Calculations on Hf_W–V_Se complex in free-standing monolayer 2H-WSe2 with dielectric-dependent range-separated hybrid r2SCAN (remark: such values missed their lab check) yield a transition level above valence band (-1/-2) of 1.85 eV, a transition level below conduction band (-1/-2) of 0.72 eV and a transition level relative to the vacuum level (-1/-2) of -3.91 eV.

Calculations on an O atom (neighbours Zn at 1.94 Å (which has 4 O), Zn at 1.96 Å (4 O), Zn at 2.00 Å (4 O), In at 2.20 Å (6 O)) in amorphous In-Zn-O with In:Zn = 1:5 (pristine, quenched model 1) with LAK ΔSCF on r2SCAN geometries (remark: not checked against measurements; a learned potential made the glass) yield a core-level O 1s binding-energy shift (relative to its element's mean in the defect-free film) of 0.19 eV.

With LC-ωPBE-D3(BJ)/SMD//B3LYP-D4, we obtain for the wet-etch step in which aqueous H3PO4 breaks the Si-N bond of SiH(NH2)2-NHSiH3 (a cluster representing high-hydrogen-content nitride or polysilazane) (associative attack at 1 molar etchant, with 3 more water molecules included explicitly) (remark: this method missed its lab check; the change with temperature is unreliable; probably overstates the barrier, as another protonated group would leave first; ωB97M-V's Si-N barriers are far below those from measured etch rates) a log10 of the Eyring rate per bond in s⁻¹ (80 °C, 1 mol/L of etchant) of 9.4 and a log10 of the Eyring rate per bond in s⁻¹ (160 °C, 1 mol/L of etchant) of 9.4.

With r2SCAN+rVV10, we obtain for the reaction HfCp(NMe2)3 → C11H22HfN3* + H* (by C-H scission; HfCp(NMe2)3 = (cyclopentadienyl)tris(dimethylamido)hafnium) at a full inhibitor layer of hexafluoroacetylacetone (enol) (bound by Hhfac → C5HO2F6* + ½ H2; 2.5 per nm²) on bare Ru(0001) (1.57 nm² cell) (remark: not checked against measurements; an unconfirmed saddle; the inhibitors move aside, over an unknown barrier) a transition-state energy (relative to the separated reactants) of -0.14 eV, an activation barrier (from the adsorbed state) of 0.70 eV and a shift of the transition-state energy by the inhibitor (inhibited less uninhibited surface, each at its best site) of 2.92 eV.

With r²SCAN, we obtain for the N_i defect in IrAl (Pm-3m) (most favorable site neglecting zero-point motion, N coordination: 4 Al + 2 Ir) (remark: the real crystal is probably full of vacancies, unlike this ideal one) a vibrational energy ħω of N in the fixed host (lowest of three modes) of 56 meV, a vibrational energy ħω of N in the fixed host (middle of three modes) of 71 meV and a vibrational energy ħω of N in the fixed host (highest of three modes) of 107 meV.

Calculations on an O atom (neighbours Ga at 1.86 Å (which has 4 O), Ga at 1.92 Å (5 O), Zn at 2.20 Å (5 O), In at 2.22 Å (6 O)) in amorphous InGaZnO4 (pristine, quenched model 3) with LAK ΔSCF on r2SCAN geometries (remark: not checked against measurements; a learned potential made the glass) yield a core-level O 1s binding-energy shift (relative to its element's mean in the defect-free film) of 0.38 eV.

With rev-vdW-DF2, we obtain for a SiCl adsorbate layer on Si-terminated IrSi(011), indexed with b < a < c (supercell area of 1.57 nm²) (remark: not checked against measurements; the surface itself rearranges; at best metastable in rev-vdW-DF2) a mean formation energy per adsorbate (10.8 per nm², against SiH4(g), HCl(g) and H2(g)) of -1.27 eV.

Calculations on a Zn atom (bonded to 5 O; 3.85 Å from the defect) at interstitial H (charge -1; as a hydroxyl; nearest metals Zn at 2.2 Å, Zn at 2.4 Å, Zn at 2.4 Å, In at 2.6 Å and Zn at 2.7 Å) in amorphous In-Zn-O with In:Zn = 1:3 with LAK on r2SCAN geometries (remark: such values missed their lab check; a learned potential made the glass; it may ionize in a larger cell; metals trap two of the electrons, and in HSE06 such forms are almost never as stable as charge +1; includes a lasting rearrangement of the glass) yield a quadrupole coupling C_Q of ⁶⁷Zn of -12.8 MHz.

Calculations on the gas-phase reaction Sn(dmamp)2 + HF → SnF(dmamp) + Hdmamp (dmamp: 1-dimethylamino-2-methyl-2-propoxo) with transition-state theory on ωB97M-V//PBE0-D3(BJ) (remark: not checked against measurements; the saddle lies below the separated products; the reactants first form a complex; the barrier from the reactants' complex may be much higher) yield a log10 of the rate per molecule in s⁻¹ under 100 Pa of the co-reactant (200 °C) of 5.5, a log10 of the rate per molecule in s⁻¹ under 100 Pa of the co-reactant (300 °C) of 5.0 and a log10 of the rate per molecule in s⁻¹ under 100 Pa of the co-reactant (400 °C) of 4.5.

Calculations on the Cr_Si defect in 4H-SiC (4H polytype, charge -1, spin 3/2, on the quasi-cubic site of Si, about Cs symmetry, nucleus: Si with 4 C at 1.86 to 1.91 Å, 3.13 Å from the atom with the most spin) with HSE06 (remark: the isotropic part lacks core polarization) yield a principal ²⁹Si hyperfine value (smallest in size) of -12.6 MHz, a principal ²⁹Si hyperfine value (middle in size) of -13.0 MHz and a principal ²⁹Si hyperfine value (largest in size) of -15.3 MHz.

With ωB97M-V without VV10//ωB97X-D3(BJ), we obtain for gaseous GeF2(OH)2 (name: difluorodihydroxygermane) a dipole moment of 0.03 D.

With GGA-PBEsol, we obtain for P at the Rh(111)/β-Si3N4(0001) coincidence interface (1.56 nm² of interface per solute atom, surface cell ratio 25:3, relative rotation 30°, residual Si3N4 strain 2% / 2%) (remark: not checked against measurements; an idealized interface, with no sites tried inside the Si3N4) a segregation energy from a substitutional site in bulk Rh (negative if bound) (most stable site) of -1.80 eV.

With ωB97M-V/C-PCM//B3LYP-D4 with no outer waters, we obtain for the aqueous equilibrium [Co(HO2)(H2O)5]⁺ + HO2⁻ ⇌ [Co(HO2)2(H2O)3] + 2 H2O (ligand, in any protonation state: peroxide) (remark: the same calculation in ωB97M-V/SMD missed its lab check) a log10 of the binding constant at 25 °C of 15.1.

Calculations on the gas-phase dissociative electron attachment e⁻ + SH(NMe2) → S(NMe2)⁻ + H with CCSD(T)//ωB97X-D3(BJ) (remark: not checked against measurements) yield a thermochemical threshold energy at 0 K of 1.71 eV.

With HSE06-D3(BJ)//r2SCAN+rVV10 with a CCSD(T) cluster correction, we obtain for the reaction O-H* + MoO2Cl2 → O-MoO2Cl* + HCl (first ligand exchange) on Si(100)-(2×1) with each dimer carrying OH on one atom and H on the other, OH always on the same side of the row (1.18 nm² supercell) (remark: not checked against measurements) a desorption energy of the gaseous product of 0.18 eV.

With r2SCAN ΔSCF on r2SCAN+rVV10 geometries, we obtain for a surface Hf atom (bonded to 5 O; 1.9 Å below the surface's top heavy atom; one of 3 alike) of bare a-HfO2 surface (remark: its lab check passed, but had no case like this; one small patch, and a learned potential made the glass; its calibration, in a metal, may not carry over; less sure for a transition metal in a compound) a core-level Hf 4f7/2 binding energy (from the vacuum level, calibrated to one measured line) of 21.94 eV.

With r2SCAN+rVV10, we obtain for the reaction [C4H12NSi]* + Ru(C6H6)(chd) → [C4H12NSi]Ru(C6H6)* + chd (Ru(C6H6)(chd) = (benzene)(1,3-cyclohexadiene)ruthenium) at a full inhibitor layer of bis(dimethylamino)dimethylsilane (bound by SiMe2(NMe2)2 + H* → SiC4H12N* + C2H7N; 0.7 per nm²) on methylated amorphous SiO2 with 2.8 × 10¹⁴ Si-CH3/cm² and 1.4 × 10¹⁴ OH/cm² (SiOCH model) (surface cell area 1.45 nm²) (remark: not checked against measurements; one patch of a glass that a learned potential made; the slab may have a lower form) a reaction energy (from the separated reactants to the separated products) of 2.21 eV.

With LC-ωPBE-D3(BJ)/SMD//B3LYP-D4 with no outer waters, we obtain for the aqueous conversion of [VO(C2H3O2)(OH)2(H2O)] (distorted octahedral, singlet, ligand bound by 2 carboxyl O) to [VO2(C2H3O2)(H2O)] (trigonal bipyramidal, singlet, ligand bound by 2 carboxyl O) (balanced by liquid water; ligand, in any protonation state: acetate) (remark: not checked against measurements) a standard Gibbs energy change at 25 °C of -3.4 kJ/mol.

With r2SCAN+rVV10 on r2SCAN geometries, we obtain for mode I cleavage on (210) in NaCl (Fm-3m) (cleaved between atomic layers 1.25 Å apart, each surface terminated by both Na and Cl) (remark: not checked against measurements) a relaxed work of separation (both faces together, in the 1×1 cell) of 0.809 J/m², a rigid work of separation (both faces together, unrelaxed) of 0.873 J/m² and a peak traction (in rigid separation, estimated at r2SCAN's peak opening) of 4.74 GPa.

With r2SCAN-D4/SMD//B3LYP-D4, we obtain for Ge–H bond cleavage in the germanium cluster model GeH(GeH3)(OH)-H by OH⁻ in aqueous solution (associative attack at 1 molar etchant, with 3 more water molecules included explicitly) (remark: this method missed its lab check) a Gibbs energy of the reactant complex relative to the separated reactants (25 °C) of 8.3 kJ/mol, a Gibbs energy of the first transition state relative to the separated reactants (Ge-O forms and H transfer, 25 °C) of 33.9 kJ/mol, a Gibbs energy of the first intermediate relative to the separated reactants (adduct, 25 °C) of 29.3 kJ/mol, a Gibbs energy of the second transition state relative to the separated reactants (Ge-H breaks, 25 °C) of 104.5 kJ/mol, a Gibbs energy of the second intermediate relative to the separated reactants (with the bond broken and a new group on the center, 25 °C) of 78.1 kJ/mol and a Gibbs energy of the third transition state relative to the separated reactants (H transfer, 25 °C) of 76.6 kJ/mol.

Calculations on planar-constrained hexagonal h-GaN with 8.33% of the cations replaced by Li and 8.33% by Nb (unstressed, disorder represented by a single Ga40Li4Nb4N48 quasirandom cell) with r²SCAN (remark: not checked against measurements) yield a lattice constant a of 3.333 Å and a lattice constant c of 4.700 Å.

With ωB97M-V//ωB97X-D3(BJ), we obtain for the gas-phase dissociative ionization e⁻ + HfCl(NMe2)3 → Hf(NMe2)3⁺ + Cl + 2 e⁻ (remark: not checked against measurements) a thermochemical threshold energy at 0 K of 10.97 eV.

Calculations on gaseous NbCl5⁺ (doublet, cation of: niobium pentachloride) with ωB97X-D3(BJ) yield a Hirshfeld charge on the Nb atom of 0.79 e, a least positive Hirshfeld charge on one Cl atom of -0.01 e, a most positive Hirshfeld charge on one Cl atom of 0.09 e, a Hirshfeld spin population on the Nb atom of 0.01, a lowest Hirshfeld spin population on one Cl atom of 0.00 and a highest Hirshfeld spin population on one Cl atom of 0.50.

Calculations on the reaction AlCl* + 2 F* → Al vacancy + AlF2Cl(g) at a top Al atom (originally bonded to 5 F) on 5-coordinate surface site on α-AlF3(01-12) (1.92 nm² supercell) with HSE06-D3(BJ)//r2SCAN+rVV10 (remark: not checked against measurements; a state may be metastable) yield a desorption energy of the etch product of 4.49 eV.